Computed values

compound & symmetry & case & method & result & measured \\
\hline
ZrCrRu$_2$ & P4/mmm & - & PBE & heat of formation -0.15 eV per atom & - \\
Co2GeSi & P21 & (100) surface, 9.1 Å film & rev-vdW-DF2 & work function Φ 4.74 eV & - \\
Mg$_3$ZnCdO$_5$ & P2/m & - & SevenNet-0 (machine-learned potential) & modulus of rigidity (Hill average) 60.76 GPa; Young's modulus (Voigt–Reuss–Hill average) 160.8 GPa; ω$_{max}$(Γ) of the simulation cell 580.9 cm-1; energy of mixing ΔE$_{mix}$ (reference states: Mg$_3$Zn$_2$O$_5$ and Mg$_3$Cd$_2$O$_5$, both in space group R-3m) 21.19 meV per atom & - \\
BST50 (BaSrTi$_2$O$_6$) & R3m & F incorporated on the O sublattice (5-fold site), substitution level 1/18 & PBEsol & theoretical largest gap near E$_F$ 1.960 eV; theoretical occupied-unoccupied gap 0.000 eV & Ba0.5Sr0.5TiO3 (alloy, Pm-3m): optical gap 3.2 eV (film, spin-coated at 8000 rpm on Si, annealed at 850 C, Tauc plot from reflectance) \\
SnSi$_3$O$_8$ & C2 & - & PBEsol & heat of formation -2.47 eV per atom & - \\
HfZr2S6 & P-3m1 & (11-20) surface, 7.0 Å film & PET-MAD-S 1.6 (machine-learned potential) & specific surface energy 0.20 J m-2 & - \\
CdZn$_3$Se$_4$ & P-43m & In incorporated on the Cd sublattice, substitution level 1/4 & PBEsol & energy of substitution 1.14 eV & - \\
Ga$_2$LuAlO$_6$ & R3 & - & HSE06@PBE & theoretical energy gap 5.15 eV & - \\